r2SCAN+U predicts that Mn₂Lu₂O₇ [Fd-3m, no. 227] has a Λ50 (r2SCAN+U phonon BTE, 300 K) of 90.0 nm and a Γ_4ph/Γ_total of heat-carrying phonons at 300 K (r2SCAN+U, BTE) of 14.5 %.
r2SCAN+U gives V₂Mg₂CuO₈ [P2₁/c, no. 14] a Λ50 (r2SCAN+U phonon BTE, 300 K) of 56.2 nm, a Γ_4ph/Γ_total of heat-carrying phonons at 300 K (r2SCAN+U, BTE) of 7.0 % and a r2SCAN+U isotope effect P = κ_pure/κ_nat − 1 on the lattice thermal conductivity at 300 K of 0.5 %.
r2SCAN+U predicts that monoclinic NiNaO₂ has a Λ50 (r2SCAN+U phonon BTE, 300 K) of 18.6 nm, a Γ_4ph/Γ_total of heat-carrying phonons at 300 K (r2SCAN+U, BTE) of 7.8 % and a r2SCAN+U isotope effect P = κ_pure/κ_nat − 1 on the lattice thermal conductivity at 300 K of 1.74 %.
r2SCAN+U predicts that TiLuO₃ [Pnma, no. 62] has a Λ50 (r2SCAN+U phonon BTE, 300 K) of 32.6 nm and a Γ_4ph/Γ_total of heat-carrying phonons at 300 K (r2SCAN+U, BTE) of 8.8 %.
r2SCAN+U gives NiSO₄ [Cmcm, no. 63] a Λ50 (r2SCAN+U phonon BTE, 300 K) of 26.9 nm, a Γ_4ph/Γ_total of heat-carrying phonons at 300 K (r2SCAN+U, BTE) of 7.4 % and a r2SCAN+U isotope effect P = κ_pure/κ_nat − 1 on the lattice thermal conductivity at 300 K of 1.8 %.
r2SCAN+U gives Cu2Ta2O7 [P-1] a Λ50 (r2SCAN+U phonon BTE, 300 K) of 16.8 nm, a Γ_4ph/Γ_total of heat-carrying phonons at 300 K (r2SCAN+U, BTE) of 18.5 % and a normalised phonon thermal conductivity κph/κph,bulk at grain size d = 50 nm and T = 300 K (r2SCAN+U) of 75.3 %.
r2SCAN+U predicts that V₆CdCu₉Rb₂O₂₆ [Pm, no. 6] has a Λ50 (r2SCAN+U phonon BTE, 300 K) of 5.1 nm and a Γ_4ph/Γ_total of heat-carrying phonons at 300 K (r2SCAN+U, BTE) of 26.3 %.
r2SCAN+U predicts that Li₄Fe(As₃O₉)₂·4H₂O [P-1, no. 2] has a Λ50 (r2SCAN+U phonon BTE, 300 K) of 7.8 nm and a Γ_4ph/Γ_total of heat-carrying phonons at 300 K (r2SCAN+U, BTE) of 19.9 %.